Computed values

* step Ru(acac)3* → Ru(CH3C(O)CHC(CH2)O)(acac)2* + H* on the (10-15) face of ruthenium precovered by 10.6 B atoms per nm², 1.69 nm² cell, acac: acetylacetonate: r²SCAN+rVV10//rev-vdW-DF2 (remark: the same calculation in rev-vdW-DF2 missed its lab check on clean surfaces' barriers; the surface itself rearranges; the search may have missed a lower arrangement of the layer) energy of the transition state relative to the gas-phase reactant -3.20 eV
* RhCl(CO)2* → RhCl(CO)* + CO* on NH-precovered Rh(211) (7.5 NH/nm²), 1.07 nm² cell: RPBE//rev-vdW-DF2 (remark: the layer rearranges into a higher form than its reference, and a lower one may exist) energy of the transition state relative to the gas-phase reactant -1.16 eV, energy of the transition state less that on the clean surface, both relative to the gas 1.46 eV
* reaction Mo(CH2CHCH2)Cp(CO)2* → Mo(CH2CCH2)Cp(CO)2* + H* on Mo(321) precovered with 1.8 CH2CHCH2 per nm², 1.67 nm² cell: optB88-vdW//rev-vdW-DF2 (remark: the same calculation in rev-vdW-DF2 missed its lab check on clean surfaces' barriers; the layer rearranges into a higher form than its reference, and a lower one may exist; the search may have missed a lower arrangement of the layer) energy of the transition state relative to the gas-phase reactant -3.64 eV
* reaction Ni(tmeda)Cl2* → Ni(CH3N(CH2)CH2CH2N(CH3)CH3)Cl2* + H* on Ni/Si-terminated NiSi(111) precovered with 2.6 H per nm², 1.54 nm² cell, tmeda: tetramethylethylenediamine: r²SCAN+rVV10//rev-vdW-DF2 (remark: the same calculation in rev-vdW-DF2 missed its lab check on clean surfaces' barriers; only an estimate, as no saddle converged; may be bound too weakly, as this method favours another spin) energy of the transition state relative to the gas-phase reactant 0.88 eV
* the reaction Ir(EtCp)(cod)* → Ir(cyclo[C(CHCH3)CHCHCHCH])(cod)* + H* on Ir(211) precovered with 7.7 NH per nm², 1.82 nm² cell, cod: 1,5-cyclooctadiene: r²SCAN+rVV10//rev-vdW-DF2 (remark: the same calculation in rev-vdW-DF2 missed its lab check on clean surfaces' barriers) energy of the transition state relative to the gas-phase reactant 0.05 eV